Simulation summary

With SevenNet-l3i5 (machine-learned potential), we obtain for MoFeB₂ (Pmc2₁, orthorhombic) (ε_biax = +2% in the (100) plane, all other strains zero) an energy relative to the unstrained structure of 13.98 meV per atom and a ⟨σ∥⟩ (tension positive) of 11.46 GPa.
Calculations on MnCoSn₂O₆ (R3, rhombohedral) with rigid-ion Morse (force field) yield an average volume per atom of 11.7 Å^3/atom.
Calculations on RbMg2AsSe (I-4m2) with r2SCAN0 yield a calculated Eg of 2.16 eV.
With DFT-PBEsol, we obtain for lithium aluminum ditelluride (LiAlTe₂) (R3m, rhombohedral) an average volume per atom of 29.3 Å^3/atom.
Calculations on CuPt-ordered In₂AsSb with DFT-PBE (remark: doubtful: it includes the strain energy of another functional's geometry) yield a formation energy from the elements of -0.16 eV atom⁻¹.
With DFT-PBEsol, we obtain for KLaSi4 (Pmmm) (+3% biaxial strain in the (100) plane) a D(E) averaged from about 0.2 eV below to about 0.2 eV above EF of 0.421 states/eV per atom.
Calculations on W3Mo (P2/m) (-0.75% uniaxial strain along [100]) with DFT-PBEsol yield a first-shell W bond distance (max.) of 2.732 Å and a ⟨ε⊥⟩ of 0.228 %.
In the lab, SiC (6H, P63mc) shows a band gap of 3.02 eV. Calculations on 14H-SiC (P3m1) with revPBE yield a calculated Eg of 1.81 eV.
With GW (G0W0 from PBE), we obtain for tetragonal potassium acid fluoride (+1.5% [110] uniaxial strain) a calculated Eg of 11.19 eV.
Calculations on ScGa₂BN₄ (P3m1, trigonal) with DFT (r2SCAN) yield a hole effective mass (harmonic mean over directions) of 0.802 m0.
Calculations on PbBi₆Te₁₀ (R3̄m, rhombohedral) (ε_biax = -2.25% in the (0001) plane) with PBE+D3(BJ) yield an energy relative to the unstrained structure of 7.415 meV per atom and a ⟨σ∥⟩ (tension positive) of -1.542 GPa.
With PET-OMat-S (machine-learned potential), we obtain for GaRu₃C (Pm3̄m, cubic) a lowest Γ-point phonon frequency excluding acoustic modes (imaginary reported as negative) of -38.18 cm⁻¹.
With mBJ, we obtain for GeSiO₄ (P2, monoclinic) (-1.5% axial strain along [001] at fixed cross-section) (remark: doubtful) a hole effective mass (harmonic mean over directions) of 5.629 m0.
With PET-OMAD-S (machine-learned potential), we obtain for IrPtSi₂ (P2₁/m, monoclinic) (ε_biax = -1.5% in the (001) plane) an average volume per atom of 14.3 Å^3/atom.
Calculations on Cd3GaN (Pm-3m) with PET-OMat-S (machine-learned potential) yield a B0 of 64 GPa.
With PBE+D3, we obtain for In₂SeS (P6̄m2, hexagonal) an elastic stiffness constant C13 of 14.25 GPa, an elastic stiffness constant C33 of 41.92 GPa, an elastic stiffness constant C44 of 9.09 GPa and a Poisson's ratio (Hill) of 0.284.